formula & space group & system & theory & result \\
\hline
Cs3Rb2CuBiSb & R3m, no. 160 & - & revTPSS & calculated Eg (direct) 1.054 eV \\
Au4Zn4Ge & I4/mmm, no. 139 & on the lattice of Au4Ag4Ge & MACE-MPA-0 (machine-learned potential) & C11 25.76 GPa; C12 90.48 GPa; C13 56.18 GPa; C33 74.34 GPa; C44 -5.48 GPa \\
CaCoNiPb2 & P42/mmc & - & MACE-MPA-0 (machine-learned potential) & formation energy per atom 0.06 eV atom⁻¹ \\
SiSb2Te4 & R3m, no. 160 & R3m order with 10% unlike pairs & SCAN+rVV10 & electronic density of states near the Fermi level (within about 0.4 eV) 0.375 states/eV per atom \\